DFT results

Task: estimate the DFT-LDA result for fluorite SrF2 (Fm-3m).
Answer: lattice constant a 5.670 Å, ρ 4.576 g/cm³, average nearest-neighbor distance ⟨dNN⟩ 2.455 Å and separation of the closest pair of atoms 2.455 Å
As measured, SrF2 (Fm-3m) has a = 5.78 Å and a density of 4.24 g/cm³ (fluorite).

Q: What does PBE+D3(BJ) give for a sheet of trigonal TiSSe (P3m1) (layer count 3)?
A: The cleavage energy is 0.5 J m⁻².

Task: estimate the SevenNet-l3i5 (machine-learned potential) result for orthorhombic Bi4O4TeSe (Cmmm).
Answer: V/N 20 Å³/atom

Q: What does DFT (PBE) give for the (0 1 0) surface plane of orthorhombic Ga (Cmce) (7.8 Å thick film)?
A: The E_surf is 0.7 J m⁻².
Experiment gives Ga (Cmce) a mean surface energy of 0.77 J/m² (293 K).

Q: What does DFT (PBEsol) give for the (1 0 0) surface plane of monoclinic MgSiO3 (C2/m) (18.5 Å thick film)?
A: The average nearest-neighbor distance ⟨dNN⟩ is 1.709 Å, the film thickness measured between the outermost atomic centers is 18.10 Å and the separation of the closest pair of atoms is 1.599 Å.

Task: estimate the revTPSS result for the (11-20) surface plane of rhombohedral Al2AsSb (R3m) (10.4 Å thick film) (remark: doubtful: it includes the strain energy of another functional's geometry).
Answer: E_surf 0.6 J m⁻²

Task: estimate the DFT (PBEsol) result for monoclinic Pt2SSe3 (Cm).
Answer: average DOS within approximately ±0.2 eV of the Fermi level 0.206 states/eV per atom

Task: estimate the DFT (PBE) result for BaSrHf2O6 (Fm-3m).
Answer: ΔEf -3.4 eV/atom

Q: What does Stillinger-Weber (force field) give for orthorhombic Cd4HgTe5 (Imm2)?
A: The lowest zone-centre optic mode frequency (negative when imaginary) is 39.80 1/cm.

Q: What does DFT-LDA give for a nickel substitutional on platinum (next to 8 Co, 2 Pd and 2 Pt) in orthorhombic Co4Pt3Pd (Cmmm) (Ni doping level: 8.33%)?
A: The average DOS within approximately ±0.4 eV of the Fermi level is 1.271 states/eV per atom, the spin polarization around the Fermi energy is -55.95 %, the total spin moment per cell is 34.25 μ_B and the maximum local spin moment is 1.757 μ_B.

Q: What does HSE06 hybrid DFT give for a sheet of WS2?
A: The electron affinity (EA) is 3.8 eV.

Q: What does MACE-MPA-0 (machine-learned potential) give for the (1 0 0) surface plane of orthorhombic PtPdGeSi (Pmn2_1) (7.2 Å thick film)?
A: The E_surf is 1.2 J m⁻².

Task: estimate the WC result for the (11-20) surface plane of rhombohedral Ca2N (R-3m) (5.3 Å thick film) (remark: doubtful: it includes the strain energy of another functional's geometry).
Answer: E_surf 1.1 J m⁻²

Task: estimate the DFT (PBE) result for the (100) surface of CaPbB4C4 (I422) (8.1 Å film).
Answer: average nearest-neighbor distance ⟨dNN⟩ 1.723 Å, film thickness measured between the outermost atomic centers 6.950 Å and separation of the closest pair of atoms 1.432 Å

Q: What does rev-vdW-DF2 give for tetragonal SnPb3O4 (I4mm)?
A: The V/N is 20 Å³/atom.

Q: What does DFT (PBE) give for the (1 0 0) surface plane of MnP-type NiSi (5.1 Å thick film)?
A: The E_surf is 2.2 J m⁻².